Q: What does PBE0-D3(BJ)//ωB97X-D3(BJ) give for the gas-phase ion-pair formation e⁻ + SiF2(OEt) → SiF2⁻ + OEt⁺ (rearranged) + e⁻ (remark: not checked against measurements)?
A: The thermochemical onset at 0 K is 8.77 eV.

Task: estimate the harmonic transition-state theory on rev-vdW-DF2 result for the RuCl2(CO)3* + AlH3* → RuCl(CO)3* + AlH3Cl* step on the (100) surface of RuAl with Al termination (remark: this method missed its lab check on barriers; no saddle, as the path falls straight to the products).
Answer: log10 of the forward rate coefficient in s⁻¹ per surface site at 200 °C, for unit coverages of the reactants 10.4, log10 of the forward rate coefficient in s⁻¹ per surface site at 300 °C, for unit coverages of the reactants 10.8, log10 of the forward rate coefficient in s⁻¹ per surface site at 400 °C, for unit coverages of the reactants 11.0 and base-10 logarithm of the per-site reverse rate constant in s⁻¹ at 300 °C and unit coverages 2.0

Q: What does r2SCAN+rVV10 give for the etch step H(g) → H (on the site's own Si), with the surface's Ge-Si (the named bond) parted (the first reaction of H• near the Si-Ge back bond of (*Ge)2SiH2; once the site has reacted with 1 H2) on Si$_{0.5}$Ge$_{0.5}$(100)-2×1 capped with one H per dimer atom (site with one Si atom initially bonded to two H (1.49, 1.49 Å) and two Ge (2.38, 2.38 Å), 1.22 nm² surface cell) (remark: this method missed its lab check on barriers; another bond may react more easily; no saddle was found; one random arrangement of the alloy; semilocal DFT tends to lower or remove radicals' barriers)?
A: The barrier height measured from the initial state of the reaction path is 0.00 eV.

Q: What does r2SCAN give for an In atom (bonded to 6 O; 3.68 Å from the defect) at interstitial H (charge -1; as a hydroxyl; nearest metals In at 2.6 Å, In at 2.6 Å, In at 2.8 Å, In at 2.9 Å and In at 3.0 Å) in In-Ga-Zn oxide (amorphous, 10:1:1 metal atomic ratio) (remark: such values missed their lab check, which had only other elements; a learned potential made the glass; it may ionize in a larger cell; metals trap two of the electrons, and in HSE06 such forms are almost never as stable as charge +1; includes a lasting rearrangement of the glass)?
A: The ¹¹⁵In quadrupolar coupling constant C_Q is 163 MHz and the asymmetry η$_Q$ of the quadrupole coupling tensor is 0.47.

Q: What does r2SCAN with semicore states give for a Ga atom (bonded to 4 O at 1.81 to 1.99 Å) in underdense amorphous InGaZnO$_4$ of density 5.24 g/cm³ (no defects, quench #6) (remark: such values missed their lab check; a learned potential made the glass)?
A: The ⁷¹Ga quadrupole coupling C_Q (eQV_zz/h) is 26.6 MHz.

Q: What does HSE06-D3(BJ)//r2SCAN+rVV10 give for the reaction 2 As (top layer) → As2(g) + a dimer vacancy (desorption of a group V dimer) at the two atoms of one dimer (bare As and bare As) on clean 2×1 Si(001) with all top-layer sites occupied by arsenic (in-plane supercell area 2.36 nm²) (remark: not checked against measurements; for the first to leave a perfect terrace; its electronic state is in doubt)?
A: The energy change of reaction, final state = separated products is 6.96 eV.

Task: estimate the r2SCAN+rVV10 result for a single chlorine atom adsorbed on the clean α-Al$_2$O$_3$(0001) surface (adsorbate loading of 0.73 per nm²) (remark: the gap nearly closes, so it's sensitive to the cell and method).
Answer: Q$_{Bader}$(adsorbate), net -0.78 e, adsorption-induced change in vacuum level, ΔE$_{vac}$ 0.58 eV and adsorbate magnetic moment, Hirshfeld spin analysis, magnitude 0.09 μ_B

Task: estimate the r2SCAN+rVV10 result for a vacuum-separated ZrO$_2$ ($\bar{1}$11) slab containing 6 cation layers and constructed from the monoclinic structure (space group P21/c) (bare, doped with 1 Al for Zr and 1 interstitial H per 44 Å² cell, dopants in the outermost cation layer) (remark: not checked against measurements).
Answer: Al dopant formation energy with α-Al2O3 and H$_2$O as sources and monoclinic ZrO$_2$ as sink -0.121 eV per Al and change in E$_{vac}$(dopant side) − E$_{vac}$(far side) due to doping -0.21 eV

Q: What does r2SCAN give for Zn at the Cu(111)/Ta$_2$N(0001) coincidence interface (trigonal Ta$_2$N, Ta-terminated) (0.72 nm² of interface per solute atom, surface cell ratio 13:9, relative rotation 13.9°, residual Ta$_2$N strain -1.2% / -1.2%) (remark: not checked against measurements; an idealized interface, with no sites tried inside the Ta2N; the conductor would break within itself first)?
A: The solute segregation energy to the free Cu fracture surface relative to a substitutional site in bulk Cu (negative if bound) is -0.24 eV.

Q: What does ωB97M-V//ωB97X-D3(BJ) give for the gas-phase dissociative electron attachment e⁻ + Si(OH)3(OMe) → Si(OH)2(OMe)⁻ + OH (remark: not checked against measurements)?
A: The thermochemical onset at 0 K is 4.44 eV.

Q: What does rev-vdW-DF2 give for the reaction CHCCHCHCCH* → CHCCHCHCC* + H* on Mo(111) (remark: this method missed its lab check)?
A: The activation barrier relative to the adsorbed reactant is 0.56 eV and the TS energy vs. gas-phase reactant is -6.76 eV.

Q: What does LAK on r2SCAN geometries give for an In atom (bonded to 6 O; 3.09 Å from the defect) at interstitial H (charge -1; as a hydroxyl; nearest metals In at 2.4 Å, In at 2.5 Å, In at 2.6 Å, Ga at 2.9 Å and In at 2.9 Å) in indium gallium oxide (amorphous, 3 In per 1 Ga) (remark: such values missed their lab check, which had only other elements; a learned potential made the glass; it may ionize in a larger cell; metals trap two of the electrons, and in HSE06 such forms are almost never as stable as charge +1)?
A: The ¹¹⁵In quadrupolar coupling constant C_Q is -433 MHz.

Q: What does DLPNO-CCSD(T)/CBS//B3LYP-D4 plus ωB97M-V/SMD solvation give for the SiF$_3$-H + H$_2$O$_2$ reaction (Si–H oxidation, aqueous) (3 extra explicit H2O, [etchant] = 1 M, multistep oxidation pathway) (remark: this method missed its lab check)?
A: The Gibbs free energy of the reactant complex relative to the separated reactants at 25 °C is 35.9 kJ mol⁻¹, the ΔG(separated reactants → intermediate adduct) at 25 °C is 40.8 kJ mol⁻¹, the Gibbs energy at 25 °C of the second activated complex (formation of H–O, scission of Si–H and O–O, transfer of hydrogen) taking the separated reactants as zero is 79.4 kJ mol⁻¹ and the Gibbs energy ΔG of the post-reactive complex relative to the reactants at infinite separation (25 °C) is -430.7 kJ mol⁻¹.

Task: estimate the HSE06 on r2SCAN+rVV10 geometries result for polar o-Hf$_{0.5}$Zr$_{0.5}$O$_2$ co-doped on the cation sublattice with In (3.12%) and Ta (3.12%) (no applied stress, one quasirandom Hf$_{15}$Zr$_{15}$InTaO$_{64}$ supercell, lowest-energy route found for polarity inversion of 32 f.u., path unconstrained).
Answer: calculated band gap E$_g$ (at the transition state) 5.58 eV

Q: What does r2SCAN+rVV10 give for Pca2₁ Hf$_{0.5}$Zr$_{0.5}$O$_2$:N (6.25% anion-site substitution, 3.12% of O sites vacant for charge compensation) (stress-free, Hf$_{16}$Zr$_{16}$O$_{58}$N$_4$ SQS supercell, one configuration)?
A: The effective number of nearest neighbors of Hf is 6.5, the average bond distance of Hf to its bonded neighbors is 2.127 Å, the effective number of nearest neighbors of Zr is 6.6, the average bond distance of Zr to its bonded neighbors is 2.152 Å, the effective number of nearest neighbors of N is 3.7 and the average bond distance of N to its bonded neighbors is 2.168 Å.

Q: What does r2SCAN-D4//ωB97X-D3(BJ) give for the gas-phase dissociative ionization e⁻ + TiEtCl → TiCl + C2H5⁺ + 2 e⁻ (remark: not checked against measurements)?
A: The thermochemical onset at 0 K is 10.71 eV.